Calculated properties

ZrB2 in P6/mmm, No. 191, cadmium diffusing interstitially
functional: r²SCAN
remark: not checked against measurements; a lower path may be missing
diffusion barrier along [001]: 4.88 eV
upper bound on the barrier to 3D long-range migration, E_m: 4.91 eV
migration barrier for purely interstitial diffusion, without occupying a host lattice site: 0.21 eV

Mo3Al in Pm-3n, Mo migration by the vacancy mechanism, self-diffusion
functional: optB86b-vdW on r2SCAN geometries
remark: not checked against measurements; an upper bound; activation energies built on it missed their lab check
migration energy for three-dimensional diffusion: 3.35 eV

NbB2 in P6/mmm, No. 191, vacancy-assisted germanium migration, replacing niobium, with a niobium-site vacancy as its partner
functional: PBEsol on r2SCAN geometries
remark: not checked against measurements; an upper bound; activation energies built on it missed their lab check
migration energy in the (001) plane: 4.66 eV
upper bound on the barrier to 3D long-range migration, E_m: 7.47 eV
maximum saddle-point energy of the dopant-moving jumps, with the lowest dopant–vacancy pair as zero: 0.64 eV

diffusion of the pair of substitutional Al and a vacancy on Ta sites along the (10-13) twin boundary in WC-type TaN
functional: RPBE
remark: not checked against measurements
diffusion barrier along [1-210]: 2.30 eV
diffusion barrier along [30-3-2]: 4.61 eV

NbN in P-6m2, No. 187, tin diffusing interstitially
functional: optB86b-vdW on r2SCAN geometries
remark: not checked against measurements
migration energy in the (001) plane: 3.24 eV
upper bound on the barrier to 3D long-range migration, E_m: 3.36 eV
solution energy at the highest saddle point, relative to bulk Sn: 16.90 eV
energy of the true interstitial relative to the lowest-energy configuration, in which it occupies a host site: 0.68 eV
migration barrier for purely interstitial diffusion, without occupying a host lattice site: 2.81 eV

diffusion of the interstitial B along the (114)[1-10] symmetric tilt grain boundary in C11b MoSi2
functional: GGA-PBEsol
remark: not checked against measurements; a path might leave an antisite behind
diffusion barrier along [1-10]: 1.63 eV
lowest-direction migration energy relative to bulk: -0.32 eV
migration barrier in the easiest direction minus the bulk's, plus the segregation energy: -1.79 eV

diffusion of the pair of substitutional W and a vacancy on Ti sites along the (131) twin boundary in C54 TiSi2, a < b < c
functional: GGA-PBEsol
remark: not checked against measurements; a lower path may exist
diffusion barrier along [10-1]: 4.82 eV
lowest-direction migration energy relative to bulk: -0.68 eV
migration barrier in the easiest direction minus the bulk's, plus the segregation energy: -1.72 eV

RuSi in Pm-3m, No. 221, ruthenium vacancy hopping, host-atom diffusion
functional: RPBE on r2SCAN geometries
remark: not checked against measurements; sensitive to the numerical settings; activation energies built on it missed their lab check
migration energy for three-dimensional diffusion: 3.59 eV

diffusion of the pair of substitutional Cl and a vacancy on Cu sites along the (112)[1-10] symmetric tilt grain boundary in θ-CuAl2
functional: GGA-PBEsol
remark: not checked against measurements; a path might leave an antisite behind; a lower path may exist
diffusion barrier along [1-10]: 2.52 eV
diffusion barrier along [11-1]: 2.52 eV

Re in P63/mmc, Ca migration by the vacancy mechanism, on Re's site, paired with a vacancy of Re
functional: RPBE on r2SCAN geometries
remark: not checked against measurements
migration energy for three-dimensional diffusion: 1.78 eV
maximum saddle-point energy of the dopant-moving jumps, with the lowest dopant–vacancy pair as zero: 0.01 eV

OsAl in Pm-3m, No. 221, vacancy-assisted gallium migration, replacing osmium, with an osmium-site vacancy as its partner
functional: r²SCAN
remark: not checked against measurements; an upper bound; activation energies built on it missed their lab check
migration energy for three-dimensional diffusion: 3.12 eV
maximum saddle-point energy of the dopant-moving jumps, with the lowest dopant–vacancy pair as zero: 2.45 eV

theta-Al2O3, diffusion of aluminum-site iron via aluminum vacancies, path: the lowest for long-range travel along one line, charge -3
functional: HSE06
remark: not checked against measurements
diffusion barrier: 2.49 eV

Ti3SiC2 in P63/mmc, No. 194, rhodium diffusing interstitially
functional: RPBE on r2SCAN geometries
remark: not checked against measurements
migration energy in the (001) plane: 0.35 eV
upper bound on the barrier to 3D long-range migration, E_m: 8.00 eV
solution energy at the highest saddle point, relative to bulk Rh: 0.45 eV

diffusion of the interstitial F along the coincidence interface of tetragonal MoSi2(110) with β-Si3N4(0001), matched at 3:1 surface cells, rotated by 29.9°, Si3N4 strained by 3.1% and 2.8%
functional: r²SCAN
remark: this method missed its lab check; an idealized interface; some host atoms leave their sites in the lowest form
diffusion barrier along [-111]: 1.40 eV
in-plane diffusion barrier ⊥ [-111]: 1.35 eV
lowest-direction migration energy relative to bulk: 0.88 eV
migration barrier in the easiest direction minus the bulk's, plus the segregation energy: -4.14 eV

fluorite CaF2, diffusion of calcium-site tin via calcium vacancies, path: the lowest for long-range travel, charge 0
functional: HSE06
remark: not checked against measurements
diffusion barrier: 1.69 eV

Ni3Si in Pm-3m, No. 221, vacancy-assisted bismuth migration, from substitutional Bi on the Ni sublattice plus an Ni vacancy, the most stable pair having Bi on an Si site
functional: r²SCAN
remark: not checked against measurements; an upper bound; activation energies built on it missed their lab check
migration energy for three-dimensional diffusion: 2.49 eV
maximum saddle-point energy of the dopant-moving jumps, with the lowest dopant–vacancy pair as zero: 1.44 eV

NbC in Fm-3m, No. 225, vacancy-assisted nickel migration, replacing carbon, with a carbon-site vacancy as its partner
functional: PBEsol on r2SCAN geometries
remark: not checked against measurements; the ideal crystal is unstable in this method; activation energies built on it missed their lab check
migration energy for three-dimensional diffusion: 2.59 eV
maximum saddle-point energy of the dopant-moving jumps, with the lowest dopant–vacancy pair as zero: 1.87 eV

IrAl in Pm-3m, Fe migration by the vacancy mechanism, on Al's site, paired with a vacancy of Al
functional: PBEsol on r2SCAN geometries
remark: not checked against measurements; activation energies built on it missed their lab check
migration energy for three-dimensional diffusion: 2.81 eV
maximum saddle-point energy of the dopant-moving jumps, with the lowest dopant–vacancy pair as zero: 2.81 eV

zircon-type HfSiO4, bromine diffusing interstitially, path: the lowest for long-range travel along one line, charge +1
functional: GGA-PBEsol
remark: not checked against measurements
diffusion barrier: 0.27 eV

RuAl in Pm-3m, No. 221, vacancy-assisted zirconium migration, replacing aluminum, with an aluminum-site vacancy as its partner
functional: optB86b-vdW on r2SCAN geometries
remark: not checked against measurements; a structure wasn't relaxed in its final electronic state; an upper bound; activation energies built on it missed their lab check
migration energy for three-dimensional diffusion: 3.07 eV
maximum saddle-point energy of the dopant-moving jumps, with the lowest dopant–vacancy pair as zero: 3.04 eV

zinc-blende AlAs, diffusion of aluminum-site hafnium via aluminum vacancies, path: the lowest for long-range travel, charge -2
functional: HSE06
remark: not checked against measurements
diffusion barrier: 1.88 eV
migration volume (positive if pressure raises the barrier): 3.8 Å^3
dE_m/dε for in-plane biaxial strain, (001) plane (ε > 0 in tension, min. over orientations): -56 meV/%
dE_m/dε for in-plane biaxial strain, (001) plane (ε > 0 in tension, max. over orientations): 57 meV/%
minimum strain derivative of the migration barrier over orientations, uniaxial stress along [110] (tensile strain positive): -37 meV/%
largest (most positive) strain coefficient of the migration energy among orientations, under uniaxial tension along [110]: 62 meV/%

TaB2 in P6/mmm, No. 191, nickel diffusing interstitially
functional: HSE06 on r2SCAN geometries
remark: not checked against measurements; a lower path may be missing; a hybrid on so coarse a k-mesh is unreliable in a metal
migration energy in the (001) plane: 3.23 eV

RhSi in Pnma, No. 62, zinc diffusing interstitially, lattice parameters b < a < c
functional: r²SCAN
remark: not checked against measurements
diffusion barrier along [010]: 0.32 eV
migration energy in the (100) plane: 0.69 eV
migration energy for three-dimensional diffusion: 1.43 eV
solution energy at the highest saddle point, relative to bulk Zn: 2.79 eV

in-plane migration of the substitutional Mg plus Ni-site vacancy pair along the Σ3 (111)[1-10] symmetric tilt boundary of NiAl with the CsCl structure
functional: RPBE
remark: not checked against measurements; a path might leave an antisite behind; a lower path may exist
diffusion barrier along [1-10]: 2.32 eV
diffusion barrier along [11-2]: 2.32 eV
lowest-direction migration energy relative to bulk: -0.10 eV
migration barrier in the easiest direction minus the bulk's, plus the segregation energy: -0.86 eV